an O vacancy in amorphous InGaZnO4 of low density (5.53 g/cm³), mean over samples | r²SCAN + transition-state theory (remark: a learned potential made the glass; not checked against measurements) | common logarithm of the defect's effective diffusion coefficient in cm² s⁻¹, 100 °C, E_F = E_C, trapping at charge 0 included: -20.4 | common logarithm of the defect's effective diffusion coefficient in cm² s⁻¹, 200 °C, E_F = E_C, trapping at charge 0 included: -16.4 | common logarithm of the defect's effective diffusion coefficient in cm² s⁻¹, 300 °C, E_F = E_C, trapping at charge 0 included: -13.9 | common logarithm of the defect's effective diffusion coefficient in cm² s⁻¹, 400 °C, E_F = E_C, trapping at charge 0 included: -12.1
H at an interstitial site in amorphous In-Ga-Zn oxide (In:Ga:Zn = 2:1:3 at. ratio), 162-atom model no. 2 | HSE06 (relaxed in HSE06) + transition-state theory with r²SCAN prefactors (remark: a learned potential made the glass; the activation energy is too high, to judge by measurements) | log10(D [cm²/s]) (q = +1, T = 100 °C): -16.5 | log10(D [cm²/s]) (q = +1, T = 200 °C): -13.2 | log10(D [cm²/s]) (q = +1, T = 300 °C): -11.1 | log10(D [cm²/s]) (q = +1, T = 400 °C): -9.7
H at an interstitial site in amorphous In-Ga-Zn oxide (In:Ga:Zn = 1:2:1 at. ratio), 171-atom model no. 1 | r²SCAN + transition-state theory (remark: a learned potential made the glass; the activation energy is too high, to judge by measurements) | log10(D [cm²/s]) (q = +1, T = 100 °C): -19.1 | log10(D [cm²/s]) (q = +1, T = 200 °C): -15.2 | log10(D [cm²/s]) (q = +1, T = 300 °C): -12.7 | log10(D [cm²/s]) (q = +1, T = 400 °C): -10.9
interstitial H in amorphous In-Ga-Zn oxide (In:Ga:Zn = 1:1:4), 156-atom sample no. 2 | HSE06 (relaxed in HSE06) + transition-state theory with r²SCAN prefactors (remark: a learned potential made the glass; the activation energy is too high, to judge by measurements) | log10(D [cm²/s]) (q = +1, T = 100 °C): -18.8 | log10(D [cm²/s]) (q = +1, T = 200 °C): -14.9 | log10(D [cm²/s]) (q = +1, T = 300 °C): -12.5 | log10(D [cm²/s]) (q = +1, T = 400 °C): -10.8
H at an interstitial site in amorphous In-Ga-Zn oxide (In:Ga:Zn = 2:1:1 at. ratio), 171-atom model no. 5 | DD-PBE0 + transition-state theory with r²SCAN prefactors (remark: a learned potential made the glass; the activation energy is too high, to judge by measurements) | log10(D [cm²/s]) (q = +1, T = 100 °C): -22.5 | log10(D [cm²/s]) (q = +1, T = 200 °C): -18.1 | log10(D [cm²/s]) (q = +1, T = 300 °C): -15.1 | log10(D [cm²/s]) (q = +1, T = 400 °C): -13.1
oxygen vacancy in amorphous mixed In–Zn oxide, metal ratio In:Zn = 1:3, 153-atom model no. 5 | HSE06 (relaxed in HSE06) + transition-state theory with r²SCAN prefactors (remark: a learned potential made the glass; not checked against measurements) | log10(D [cm²/s]) (q = +2, T = 100 °C): -16.3 | log10(D [cm²/s]) (q = +2, T = 200 °C): -12.9 | log10(D [cm²/s]) (q = +2, T = 300 °C): -10.7 | log10(D [cm²/s]) (q = +2, T = 400 °C): -9.2
oxygen vacancy in amorphous mixed Ga–Zn oxide, metal ratio Ga:Zn = 5:1, 174-atom model no. 1 | DD-PBE0 + transition-state theory with r²SCAN prefactors (remark: a learned potential made the glass; not checked against measurements; corrected for the glass's own relaxation; a lower path may be missing) | log10(D [cm²/s]) (q = +2, T = 100 °C): -28.5 | log10(D [cm²/s]) (q = +2, T = 200 °C): -22.9 | log10(D [cm²/s]) (q = +2, T = 300 °C): -19.2 | log10(D [cm²/s]) (q = +2, T = 400 °C): -16.6
an O vacancy in amorphous Ga-Zn oxide (Ga:Zn = 1:1), 162-atom sample no. 5 | HSE06 (relaxed in HSE06) + transition-state theory with r²SCAN prefactors (remark: a learned potential made the glass; not checked against measurements; a lower path may be missing) | log10(D [cm²/s]) (q = +2, T = 100 °C): -21.9 | log10(D [cm²/s]) (q = +2, T = 200 °C): -17.5 | log10(D [cm²/s]) (q = +2, T = 300 °C): -14.8 | log10(D [cm²/s]) (q = +2, T = 400 °C): -12.9
H at an interstitial site in amorphous In-Zn oxide (In:Zn = 2:1 at. ratio), 168-atom model no. 5 | HISS + transition-state theory with r²SCAN prefactors (remark: a learned potential made the glass; the activation energy is too high, to judge by measurements) | log10(D [cm²/s]) (q = +1, T = 100 °C): -20.0 | log10(D [cm²/s]) (q = +1, T = 200 °C): -16.0 | log10(D [cm²/s]) (q = +1, T = 300 °C): -13.4 | log10(D [cm²/s]) (q = +1, T = 400 °C): -11.5
oxygen vacancy in amorphous mixed In–Ga oxide, metal ratio In:Ga = 3:1, 180-atom model no. 3 | HSE06 + transition-state theory with r²SCAN prefactors (remark: a learned potential made the glass; not checked against measurements) | log10(D [cm²/s]) (q = +2, T = 100 °C): -18.5 | log10(D [cm²/s]) (q = +2, T = 200 °C): -14.9 | log10(D [cm²/s]) (q = +2, T = 300 °C): -12.5 | log10(D [cm²/s]) (q = +2, T = 400 °C): -10.8
an O vacancy in amorphous Ga-Zn oxide (Ga:Zn = 1:2), 156-atom sample no. 5 | DD-PBE0 + transition-state theory with r²SCAN prefactors (remark: a learned potential made the glass; not checked against measurements) | common logarithm of the defect's effective diffusion coefficient in cm² s⁻¹, 100 °C, E_F = E_C, trapping at charge 0 included: -39.4 | common logarithm of the defect's effective diffusion coefficient in cm² s⁻¹, 200 °C, E_F = E_C, trapping at charge 0 included: -30.9 | common logarithm of the defect's effective diffusion coefficient in cm² s⁻¹, 300 °C, E_F = E_C, trapping at charge 0 included: -25.4 | common logarithm of the defect's effective diffusion coefficient in cm² s⁻¹, 400 °C, E_F = E_C, trapping at charge 0 included: -21.5
interstitial H in amorphous In-Ga oxide (In:Ga = 1:2), 180-atom sample no. 5 | HSE06 (relaxed in HSE06) + transition-state theory with r²SCAN prefactors (remark: a learned potential made the glass; the activation energy is too high, to judge by measurements) | common logarithm of the defect's effective diffusion coefficient in cm² s⁻¹, 100 °C, E_F = E_C, trapping at charge -1 included: -18.3 | common logarithm of the defect's effective diffusion coefficient in cm² s⁻¹, 200 °C, E_F = E_C, trapping at charge -1 included: -14.6 | common logarithm of the defect's effective diffusion coefficient in cm² s⁻¹, 300 °C, E_F = E_C, trapping at charge -1 included: -12.1 | common logarithm of the defect's effective diffusion coefficient in cm² s⁻¹, 400 °C, E_F = E_C, trapping at charge -1 included: -10.4
H at an interstitial site in amorphous Ga-Zn oxide (Ga:Zn = 2:1 at. ratio), 168-atom model no. 4 | r²SCAN + transition-state theory (remark: a learned potential made the glass; the activation energy is too high, to judge by measurements) | log10(D [cm²/s]) (q = +1, T = 100 °C): -18.9 | log10(D [cm²/s]) (q = +1, T = 200 °C): -15.0 | log10(D [cm²/s]) (q = +1, T = 300 °C): -12.5 | log10(D [cm²/s]) (q = +1, T = 400 °C): -10.7
H at an interstitial site in amorphous In-Ga-Zn oxide (In:Ga:Zn = 1:3:2 at. ratio), 168-atom model no. 8 | r²SCAN + transition-state theory (remark: a learned potential made the glass; the activation energy is too high, to judge by measurements) | common logarithm of the defect's effective diffusion coefficient in cm² s⁻¹, 100 °C, E_F = E_C, trapping at charge -1 included: -17.0 | common logarithm of the defect's effective diffusion coefficient in cm² s⁻¹, 200 °C, E_F = E_C, trapping at charge -1 included: -13.7 | common logarithm of the defect's effective diffusion coefficient in cm² s⁻¹, 300 °C, E_F = E_C, trapping at charge -1 included: -11.6 | common logarithm of the defect's effective diffusion coefficient in cm² s⁻¹, 400 °C, E_F = E_C, trapping at charge -1 included: -10.1
an O vacancy in amorphous In-Zn oxide (In:Zn = 1:2), 156-atom sample no. 5 | r²SCAN + transition-state theory (remark: a learned potential made the glass; not checked against measurements) | common logarithm of the defect's effective diffusion coefficient in cm² s⁻¹, 100 °C, E_F = E_C, trapping at charge 0 included: -15.3 | common logarithm of the defect's effective diffusion coefficient in cm² s⁻¹, 200 °C, E_F = E_C, trapping at charge 0 included: -12.4 | common logarithm of the defect's effective diffusion coefficient in cm² s⁻¹, 300 °C, E_F = E_C, trapping at charge 0 included: -10.6 | common logarithm of the defect's effective diffusion coefficient in cm² s⁻¹, 400 °C, E_F = E_C, trapping at charge 0 included: -9.3
H at an interstitial site in amorphous In-Ga-Zn oxide (In:Ga:Zn = 1:3:6 at. ratio), mean of the samples | HISS + transition-state theory with r²SCAN prefactors (remark: a learned potential made the glass; the activation energy is too high, to judge by measurements) | log10(D [cm²/s]) (q = +1, T = 100 °C): -18.3 | log10(D [cm²/s]) (q = +1, T = 200 °C): -14.7 | log10(D [cm²/s]) (q = +1, T = 300 °C): -12.3 | log10(D [cm²/s]) (q = +1, T = 400 °C): -10.7